Cu3Au-type PtNi<sub>3</sub> by DFT (PBE) => net moment 0.60 μB/atom; vs expt.: saturation moment per atom 0.38 μB (Cu3Au type (L1_2), ordered, annealed, ordered; extrapolated to 0 K)
hafnium oxysulfide (space group P2<sub>1</sub>3) by DFT (LDA) => volume 14.5 Å³/atom
LaScTaNbO<sub>8</sub> (space group P2) by DFT (r2SCAN) (remark: doubtful) => hole mass (harmonic mean over directions) 2.196 m_e
Ge<sub>5</sub>Si<sub>2</sub>C<sub>3</sub> (space group Cm), external pressure of 4 GPa by DFT (r2SCAN) => volume 13.6 Å³/atom
zincblende zinc(II) sulfide, +2% equibiaxial strain in (111), other strain components zero by DFT (PBEsol) => energy relative to the unstrained cell 8.144 meV/atom
WMoS<sub>4</sub> (space group Pm) by GFN1-xTB (tight binding) => hole mass (harmonic mean over directions) 0.755 m_e
palladium by DFT (PBE) => bulk modulus 168 GPa; vs expt.: bulk modulus 181 GPa (fcc, 298 K)
C11b niobium disilicide, biaxial ε<sub>∥</sub> = +0.5%, (001) plane by DFT (PBE) => lowest optical phonon at the zone centre (negative if imaginary) 263.0 cm⁻¹